First-principles data

Q: What does PBEsol+DMFT give for Fe6GaGe (space group Fm-3m)?
A: The largest local d moment surviving at long times in the paramagnet is 1.741 Bohr magnetons and the maximum equal-time d-shell moment is 2.306 Bohr magnetons.

Q: What does PBEsol+DMFT give for MnZn3Te4 (space group P-42m)?
A: The largest local d moment surviving at long times in the paramagnet is 4.769 Bohr magnetons and the maximum equal-time d-shell moment is 4.794 Bohr magnetons.

Task: estimate the PBEsol+DMFT result for Fe3CoAl4 (space group P4/mmm).
Answer: largest local d moment surviving at long times in the paramagnet 0.605 Bohr magnetons and maximum equal-time d-shell moment 1.727 Bohr magnetons

Q: What does PBEsol+DMFT give for the (10-10) surface of Fe2Co3Ge (space group P-3m1) (10.3 Å film)?
A: The largest local d moment surviving at long times in the paramagnet is 2.654 Bohr magnetons and the maximum equal-time d-shell moment is 2.814 Bohr magnetons.